Simulation summary

amorphous indium gallium zinc oxide with an atomic ratio of In:Ga:Zn = 3:1:1, O atom (bonded to 2 In and 1 Ga at 1.82 to 2.12 Å), defect-free, quenched sample 7 by r²SCAN with semicore states (remark: such values missed their lab check; a learned potential made the glass) => ¹⁷O quadrupolar coupling constant C_Q 5.37 MHz
amorphous indium gallium zinc oxide with an atomic ratio of In:Ga:Zn = 1:3:6, O atom (bonded to 2 Ga and 2 Zn; 3.17 Å from the defect) at an O vacancy holding one H (charge +1; as H on metal; the missing O was bonded to 2 Ga and 1 Zn; nearest metals Ga at 1.8 Å, Ga at 1.8 Å, Zn at 2.6 Å, Zn at 3.2 Å and Ga at 3.4 Å) by r²SCAN (remark: such values missed their lab check; a learned potential made the glass) => ¹⁷O quadrupolar coupling constant C_Q 2.30 MHz, EFG asymmetry parameter η 0.62
amorphous indium gallium zinc oxide with an atomic ratio of In:Ga:Zn = 1:1:4, O atom (neighbours Zn at 1.97 Å (which has 3 O), Zn at 1.99 Å (4 O), In at 2.12 Å (6 O), Zn at 2.15 Å (4 O); H at 2.24 Å; 2.04 Å from the defect) at an O vacancy with one H 4.2 Å away (charge -1; as H on metal; the missing O was bonded to 4 Zn; the metals nearest to the vacant site are Zn at 1.5 Å, Zn at 1.7 Å, In at 2.1 Å, Zn at 2.7 Å and Zn at 3.3 Å) by r²SCAN (remark: such values missed their lab check; a learned potential made the glass; it may ionize in a larger cell; metals trap two of the electrons, and in HSE06 such forms are almost never as stable as charge +1) => ¹⁷O quadrupolar coupling constant C_Q 1.97 MHz, EFG asymmetry parameter η 0.57
amorphous indium gallium zinc oxide with an atomic ratio of In:Ga:Zn = 2:3:1, O atom (bonded to 1 In, 1 Ga and 1 Zn; 3.43 Å from the defect) at an O vacancy holding two H (charge 0; as two H on metals; the missing O was bonded to 2 In and 1 Ga; nearest metals Ga at 1.8 Å, In at 2.1 Å, In at 2.5 Å, Ga at 3.0 Å and Zn at 3.0 Å) by HSE06 on r²SCAN geometries (remark: such values missed their lab check; a learned potential made the glass) => ¹⁷O quadrupolar coupling constant C_Q -5.58 MHz
amorphous In-Zn oxide (In:Zn = 2:1), O atom (bonded to 2 In and 2 Zn; 3.05 Å from the defect) at interstitial H (charge +1; as a hydroxyl; nearest metals Zn at 2.3 Å, In at 2.6 Å, In at 2.7 Å, In at 2.8 Å and In at 3.0 Å) by HSE06 on r²SCAN geometries (remark: such values missed their lab check; a learned potential made the glass) => ¹⁷O quadrupolar coupling constant C_Q -3.43 MHz
non-crystalline Ga2O3, O atom (bonded to 3 Ga; 3.49 Å from the defect) (the lower in coupling of 2 such) at interstitial H (charge -1; as H on metal; nearest metals Ga at 1.7 Å, Ga at 1.9 Å, Ga at 2.8 Å, Ga at 3.2 Å and Ga at 3.3 Å) by HSE06 on r²SCAN geometries (remark: such values missed their lab check; a learned potential made the glass; usually not the lowest form at this charge) => ¹⁷O quadrupolar coupling constant C_Q 4.16 MHz
amorphous indium gallium zinc oxide with an atomic ratio of In:Ga:Zn = 1:4:1, O atom (bonded to 3 Ga; 3.55 Å from the defect) at an O vacancy (charge +2; the missing O was bonded to 2 Ga and 1 Zn; nearest metals Ga at 2.2 Å, Zn at 2.5 Å, Ga at 2.9 Å, Ga at 3.0 Å and Ga at 3.2 Å) by HSE06 on r²SCAN geometries (remark: such values missed their lab check; a learned potential made the glass; includes a lasting rearrangement of the glass) => ¹⁷O quadrupolar coupling constant C_Q 5.79 MHz
amorphous InGaO_x (In/Ga = 1/2), O atom (bonded to 2 In and 2 Ga; 3.08 Å from the defect) at interstitial H (charge -1; as H on metal; nearest metals In at 1.7 Å, In at 2.3 Å, Ga at 3.0 Å, In at 3.1 Å and Ga at 3.1 Å) by r²SCAN (remark: such values missed their lab check; a learned potential made the glass; usually not the lowest form at this charge) => ¹⁷O quadrupolar coupling constant C_Q -3.36 MHz, EFG asymmetry parameter η 0.59